Formula; Case; Functional; Remark; Result
wurtzite-type GaN with lutetium substituted on 33.3% of the cation sites; (0001) film at -2% biaxial strain, one quasi-random Ga32Lu16N48 cell, lowest unconstrained path found for polarization reversal in 48 formula units; HSE06 on r2SCAN+rVV10 geometries; -; computed band gap (at the transition state) 3.08 eV
wurtzite-type GaN with magnesium substituted on 8.33% and germanium on 8.33% of the cation sites; stress-free, one quasi-random Ga40Mg4Ge4N48 cell, uniform polarization reversal through the layered hexagonal structure; HSE06 on r2SCAN+rVV10 geometries; -; computed band gap (at the transition state) 2.48 eV
Ga/V co-substituted HfO2 (monoclinic, P21/c) with cation fractions of 9.38% and 9.38%, respectively; stress-free, one quasi-random Hf26Ga3V3O64 cell; HSE06 on r2SCAN+rVV10 geometries; not checked against measurements; computed band gap (counting any defect levels) 3.39 eV
perovskite-phase SrZrO3 with 1 aluminum substituted for zirconium and 1 hydrogen interstitial for every 8 formula units; lowest arrangement found, stress-free, space group P1; DD-PBE0 on r2SCAN+rVV10 geometries; not checked against measurements; computed band gap 5.71 eV
anatase TiO2 with 1 Pb for Ti and 2 Ta for Ti in 16 formula units; lowest arrangement found, stress-free, space group P1; r2SCAN+rVV10; not checked against measurements; computed band gap 1.38 eV
La/V co-substituted ZrO2 (monoclinic, P21/c) with cation fractions of 9.38% and 9.38%, respectively; stress-free, one quasi-random Zr26La3V3O64 cell; r2SCAN+rVV10; not checked against measurements; computed band gap (counting any defect levels) 2.43 eV
a CuInP2S6-type monolayer of CuLaP2Se6; relaxed from a polar start, dipole pointing up; HSE06 on r2SCAN+rVV10 geometries; "not checked against measurements; another form is lower than the polar one"; computed band gap 2.47 eV
centrosymmetric orthorhombic (Pbcn) HfO2 with Mg dopants on 6.25% and Nb dopants on 12.5% of the metal sites; stress-free, one quasi-random Hf26Nb4Mg2O64 cell; r2SCAN+rVV10; not checked against measurements; computed band gap (counting any defect levels) 3.69 eV
polar orthorhombic (Pca21) Hf0.5Zr0.5O2 with Ti on 12.5% of the cation sites; (111) film at +2% biaxial strain, one quasi-random Hf14Zr14Ti4O64 cell, lowest unconstrained path found for polarization reversal in 32 formula units; HSE06 on r2SCAN+rVV10 geometries; -; computed band gap (at the transition state) 4.87 eV
wurtzite AlN with Y on 33.3% of the cation sites; (0001) film at +2% biaxial strain, one quasi-random Al32Y16N48 cell, uniform polarization reversal through the layered hexagonal structure; HSE06 on r2SCAN+rVV10 geometries; -; computed band gap (at the transition state) 2.53 eV
vacancy-compensated antipolar Pbca-Hf0.5Zr0.5O2 (3.12 cation% La, 3.12 cation% Gd, 1.56% of O sites vacant); stress-free, one quasi-random Hf15Zr15LaGdO63 cell; r²SCAN; "not checked against measurements; 4f levels left out"; computed band gap (counting any defect levels) 4.26 eV
ZrO2 (Pca2₁) doped with Ti at 12.5% of the cation sublattice; clamped to the polar phase's (111) plane at 0% biaxial strain, in its own lowest orientation, one quasi-random Zr28Ti4O64 cell; HSE06 on r2SCAN+rVV10 geometries; not checked against measurements; computed band gap (counting any defect levels) 4.61 eV